DFT results

r²SCAN+rVV10 run on PtY4Te3 (Cmmm, no. 65) finished: electron occupation of the 5p subshell per tellurium atom = 4.6, Te 5p-band center vs. EF (occupied states) = -3.99 eV
r²SCAN+rVV10 run on CsLiZn2Cl6 (C2/c) finished: E_above_hull = 64 meV per atom, cohesive energy = 3.09 eV/atom, volumetric mass density = 3.04 g/cc
r2SCAN meta-GGA run on RhMn3Sc2Si4 (P-4m2, no. 115) finished: saturation magnetisation μ_0M_s = 0.11 T, spin polarisation P(EF) = -21 %
r²SCAN+rVV10 run on Sn2BF7 (Pnma, no. 62) finished: b-axis hole effective mass = 6.1 m_e, a-axis hole effective mass = 7.8 m_e, c-axis hole effective mass = 11 m_e